Calculated properties

* rhombohedral Ga4 Pd1 Rh2 Y1 (R-3m): r2SCAN ρλ along the worst axis 29.6 ×10⁻¹⁶ Ω m²
* cubic dicobalt arsenide (Fm-3m): r2SCAN CIELAB lightness 77, a* coordinate in CIELAB color space -1, color parameter b* 6, colour coordinate C* (CIELAB) 6
* ZnBeS2 (Pmc21): r2SCAN shifted to the HSE06 gap refractive index in the long-wavelength limit 2.26, high-frequency dielectric constant ε∞ 5.11, n(589 nm) 2.33, static electronic birefringence 0.035, birefringence (λ = 589 nm) 0.039, Abbe value 27
* tetragonal Ca2 Pd4 Si3 Zn1 (P-4m2): r2SCAN plasma energy ħω_p 4.95 eV, Fermi velocity vF (rms) 6.04 ×10⁵ m/s, figure of merit ρ0λ 12.6 ×10⁻¹⁶ Ω m², minimum plasma frequency 4.05 eV, highest plasma frequency ωp in any direction 5.35 eV, resistivity–mean free path product along the best axis 10.4 ×10⁻¹⁶ Ω m²